First-principles data

formula & space group & case & method & remark & transverse ordinary magnetoresistance Δρ/ρ0 (three-axis mean, B × mean free path = 100 T·nm) [%] & transverse ordinary magnetoresistance Δρ/ρ0 (three-axis mean, B × mean free path = 1000 T·nm) [%] & longitudinal orbital MR (three-axis average, field × mean free path = 100 T nm) [%] & longitudinal orbital MR (three-axis average, field × mean free path = 1000 T nm) [%] \\
\hline
Pb2 Rh1 & I4/mcm & r2SCAN structure & r2SCAN + SOC + Boltzmann transport with a constant mean free path & not checked against measurements & 2.1 & 61 & 1.1 & 19 \\
B2 MgAg & Pm-3m & r2SCAN structure & HSE06 + Boltzmann transport with a constant mean free path & not checked against measurements & 0.46 & 16 & 0.18 & 6.6 \\